DFT results

compound	case	method	remark	result
elementary step CCCHO* + * → CHCC* + O* on Rh(211)	-	r2SCAN+rVV10//rev-vdW-DF2	the same calculation in rev-vdW-DF2 missed its lab check; the slab's lower magnetic state isn't used	activation energy (E<sub>a</sub>) relative to the adsorbed reactant state 1.09 eV
reaction Ir(CH2CHCCH2)(Cp)* → Ir(Cp)* + CH2CHCCH2* on Ir(211)	-	optB88-vdW//rev-vdW-DF2	the same calculation in rev-vdW-DF2 missed its lab check	activation energy (E<sub>a</sub>) relative to the adsorbed reactant state 0.31 eV
reaction Mo(CH2CHCH2)Cp(CO)2* → Mo(cyclo[CCHCHCHCH])(CH2CHCH2)(CO)2* + H* on Mo(110) precovered with 1.7 CH2CHCH2 per nm²	simulation cell of 1.75 nm² in the surface plane	r2SCAN+rVV10//rev-vdW-DF2	the same calculation in rev-vdW-DF2 missed its lab check on clean surfaces' barriers; an adsorbed state may be short-lived	activation energy (E<sub>a</sub>) relative to the adsorbed reactant state 1.19 eV
elementary step NH<sub>2</sub>* + * → NH* + H* on Ru(0001)	-	rev-vdW-DF2	this method missed its lab check	activation energy (E<sub>a</sub>) relative to the adsorbed reactant state 0.69 eV
reaction C<sub>2</sub>H<sub>2</sub>* → 2 CH* on Si-terminated tetragonal MoSi<sub>2</sub>(112)	-	RPBE//rev-vdW-DF2	the surface itself rearranges	activation energy (E<sub>a</sub>) relative to the adsorbed reactant state 1.12 eV; energy of the activated complex relative to the reactant in the gas phase -0.52 eV
dissociation of adsorbed TiI4 into adsorbed TiI3 and I on Si/Ti-terminated C54 TiSi2(131) (a < b < c setting)	-	optB88-vdW//rev-vdW-DF2	the same calculation in rev-vdW-DF2 missed its lab check; the saddle has no imaginary mode on a rigid slab; it probably has a faster way to split	activation energy (E<sub>a</sub>) relative to the adsorbed reactant state 0.01 eV; energy of the activated complex relative to the reactant in the gas phase -3.94 eV
reaction Ta(CH3C(CH2)(CH3)N)(N(CH3)2)3* → Ta(N(CH3)2)3* + CH3C(CH2)(CH3)N* on Si-terminated TaSi2(10-12)	-	optB88-vdW//rev-vdW-DF2	the same calculation in rev-vdW-DF2 missed its lab check; the barrier may be far too high, as the path may not begin at the reactant's lowest pose	activation energy (E<sub>a</sub>) relative to the adsorbed reactant state 2.08 eV